crystal, space group, experimental value, functional, result
TiW, "Amm2, no. 38", -, r²SCAN, electron-phonon coupling strength 0.52; share of the total EPC constant due to the three lowest-frequency phonon branches 18 %; SC transition temperature (Tc) 1.6 K; Tc (anisotropic) 1.7 K; superconducting transition temperature from the McMillan formula 1.9 K; Allen-Dynes superconducting critical temperature 1.9 K
Ni9Ge2S2, I-4m2, -, r²SCAN, electron-phonon coupling strength 0.33; share of the total EPC constant due to the three lowest-frequency phonon branches 24 %; SC transition temperature (Tc) 0.00 K; Tc (anisotropic) 0.00 K; Sommerfeld constant γ including the electron-phonon factor (1 + λ) 23 mJ/(K² mol of formula units); N_↑(EF) + N_↓(EF) 0.57 per eV per atom
V₃B₂, "P4/mbm, no. 127", -, r²SCAN, electron-phonon coupling strength 0.18; share of the total EPC constant due to the three lowest-frequency phonon branches 9 %; SC transition temperature (Tc) 0.00 K; Tc (anisotropic) 0.00 K; Sommerfeld constant γ including the electron-phonon factor (1 + λ) 4.3 mJ/(K² mol of formula units); N_↑(EF) + N_↓(EF) 0.31 per eV per atom
BaAl₂, "Fd3̄m, no. 227", -, r²SCAN, electron-phonon coupling strength 0.65; share of the total EPC constant due to the three lowest-frequency phonon branches 17 %; SC transition temperature (Tc) 3.6 K; Tc (anisotropic) 3.6 K; superconducting transition temperature from the McMillan formula 3.9 K; Allen-Dynes superconducting critical temperature 4.0 K
full-Heusler Ni₂HfSn, -, -, PBEsol + SOC, electron-phonon coupling strength 0.54; share of the total EPC constant due to the three lowest-frequency phonon branches 64 %; SC transition temperature (Tc) 1.0 K; Tc (anisotropic) 1.1 K; superconducting transition temperature from the McMillan formula 1.2 K; Allen-Dynes superconducting critical temperature 1.2 K
delta-Ni₂Si, -, -, r²SCAN, electron-phonon coupling strength 0.32; share of the total EPC constant due to the three lowest-frequency phonon branches 31 %; SC transition temperature (Tc) 0.00 K; Tc (anisotropic) 0.00 K; Sommerfeld constant γ including the electron-phonon factor (1 + λ) 4.9 mJ/(K² mol of formula units); N_↑(EF) + N_↓(EF) 0.53 per eV per atom
tetragonal YC₂, -, superconducting temperature = 4 K, r²SCAN, electron-phonon coupling strength 0.57; share of the total EPC constant due to the three lowest-frequency phonon branches 58 %; SC transition temperature (Tc) 3.1 K; Tc (anisotropic) 3.3 K; superconducting transition temperature from the McMillan formula 3.7 K; Allen-Dynes superconducting critical temperature 3.8 K
SrLaPd₄In₂, "P6̄m2, no. 187", -, r²SCAN, electron-phonon coupling strength 0.34; share of the total EPC constant due to the three lowest-frequency phonon branches 33 %; SC transition temperature (Tc) 0.00 K; Tc (anisotropic) 0.00 K; Sommerfeld constant γ including the electron-phonon factor (1 + λ) 11 mJ/(K² mol of formula units); N_↑(EF) + N_↓(EF) 0.45 per eV per atom
BaIrP, "P2₁3, no. 198", -, r²SCAN, electron-phonon coupling strength 0.30; share of the total EPC constant due to the three lowest-frequency phonon branches 13 %; SC transition temperature (Tc) 0.00 K; Tc (anisotropic) 0.00 K; Sommerfeld constant γ including the electron-phonon factor (1 + λ) 2.5 mJ/(K² mol of formula units); N_↑(EF) + N_↓(EF) 0.28 per eV per atom
ScPd₆Sb, "P4/mmm, no. 123", -, PBEsol + SOC, electron-phonon coupling strength 0.22; share of the total EPC constant due to the three lowest-frequency phonon branches 35 %; SC transition temperature (Tc) 0.00 K; Tc (anisotropic) 0.00 K; Sommerfeld constant γ including the electron-phonon factor (1 + λ) 6.2 mJ/(K² mol of formula units); N_↑(EF) + N_↓(EF) 0.27 per eV per atom
PrRhGe₃, "I4mm, no. 107", -, r²SCAN, electron-phonon coupling strength 0.43; share of the total EPC constant due to the three lowest-frequency phonon branches 27 %; critical temperature for superconductivity with the 4f electrons treated as nonmagnetic 0.41 K; anisotropic superconducting Tc neglecting 4f magnetic moments 0.48 K; McMillan superconducting critical temperature in the absence of 4f moments 0.48 K; Allen-Dynes superconducting critical temperature in the absence of 4f moments 0.49 K
W3Mo, Immm, -, r²SCAN, electron-phonon coupling strength 0.29; share of the total EPC constant due to the three lowest-frequency phonon branches 25 %; SC transition temperature (Tc) 0.00 K; Tc (anisotropic) 0.00 K; Sommerfeld constant γ including the electron-phonon factor (1 + λ) 5.0 mJ/(K² mol of formula units); N_↑(EF) + N_↓(EF) 0.42 per eV per atom
Sc₂InS, "R3̄m, no. 166", -, r²SCAN, electron-phonon coupling strength 0.32; share of the total EPC constant due to the three lowest-frequency phonon branches 46 %; SC transition temperature (Tc) 0.00 K; Tc (anisotropic) 0.00 K; Sommerfeld constant γ including the electron-phonon factor (1 + λ) 6.1 mJ/(K² mol of formula units); N_↑(EF) + N_↓(EF) 0.49 per eV per atom
alpha-Ta₅Si₃, -, -, PBEsol + SOC, electron-phonon coupling strength 0.34; share of the total EPC constant due to the three lowest-frequency phonon branches 14 %; SC transition temperature (Tc) 0.00 K; Tc (anisotropic) 0.00 K; Sommerfeld constant γ including the electron-phonon factor (1 + λ) 9.6 mJ/(K² mol of formula units); N_↑(EF) + N_↓(EF) 0.38 per eV per atom
PdAsSe, "P2₁3, no. 198", -, r²SCAN, electron-phonon coupling strength 0.49; share of the total EPC constant due to the three lowest-frequency phonon branches 14 %; SC transition temperature (Tc) 1.1 K; Tc (anisotropic) 1.2 K; superconducting transition temperature from the McMillan formula 1.3 K; Allen-Dynes superconducting critical temperature 1.3 K
MgPdPt₄Sb, "P4/mmm, no. 123", -, PBEsol + SOC, electron-phonon coupling strength 0.21; share of the total EPC constant due to the three lowest-frequency phonon branches 32 %; SC transition temperature (Tc) 0.00 K; Tc (anisotropic) 0.00 K; Sommerfeld constant γ including the electron-phonon factor (1 + λ) 7.7 mJ/(K² mol of formula units); N_↑(EF) + N_↓(EF) 0.38 per eV per atom